DFT results

With LAK on r2SCAN geometries, we obtain for an O atom (bonded to 1 In, 1 Ga and 1 Zn; 3.57 Å from the defect) at an O vacancy holding two H (charge 0; as two H on metals; the missing O was bonded to 2 In and 2 Zn; nearest metals In at 2.0 Å, Zn at 2.2 Å, In at 2.3 Å, Zn at 2.5 Å and Zn at 3.5 Å) in amorphous InGaZnO4 of low density (5.53 g/cm³) (remark: such values missed their lab check; a learned potential made the glass) a ¹⁷O quadrupole coupling constant (C_Q) of 3.75 MHz.